formula & space group & system & functional & remark & magnetic moment [μB/atom] \\
\hline
Mg$_4$NiO$_5$ & C2/m & - & r²SCAN+rVV10 & - & 0.20 \\
Ir4Co6NiPtAl4 & Fmmm & - & DFT-HSE06 & - & 0.86 \\
Ti2VO6 & Pnnm & (100) surface, 4.7 Å film & DFT-r2SCAN & - & 0.11 \\
Mn$_4$RhCo$_3$(100) slab & I4/mmm & 6.1 Å slab & DFT-r2SCAN & - & 2.65 \\
Hf2VS6 & R-3 & - & HSE06+D3(BJ) & - & 0.11 \\
HfMoSn2Se8 & C2/m & - & DFT-PBEsol & not the ground state & 0.00 \\
Ir$_2$CoNi(100) slab & I-4m2 & 7.2 Å slab & HSEsol & - & 0.93 \\
AgFeRh$_4$Ga$_2$ & P4/mmm & - & DFT-PBEsol & - & 0.56 \\